{"formula": "V2SSe3", "sg": "P-3m1", "xc": "PBE+D3(BJ)", "bulk modulus [GPa]": 49}
{"formula": "Ca3ZnO4", "sg": "Pm-3m", "xc": "PBE", "bulk modulus [GPa]": 113}
{"formula": "TiCu", "sg": "R-3m", "xc": "EAM (force field)", "remark": "doubtful: it relaxed to a cell whose proportions differ from the given one's by over 8%", "bulk modulus [GPa]": 90}
{"formula": "Ga2AsSb", "sg": "P3m1", "case": "in the Al2AsSb lattice", "xc": "PBEsol", "bulk modulus [GPa]": 54}
{"formula": "HfNbC2", "sg": "P4/mmm", "xc": "PBE", "bulk modulus [GPa]": 270}
{"formula": "Ba4SrO5", "sg": "I4/mmm", "xc": "rigid-ion Morse (force field)", "bulk modulus [GPa]": 59}
{"formula": "MoFePt2", "sg": "Pmmm", "xc": "EAM (force field)", "bulk modulus [GPa]": 218}
{"formula": "CuIn2GeO6", "sg": "P-6m2", "xc": "MACE-MPA-0 (machine-learned potential)", "bulk modulus [GPa]": 148}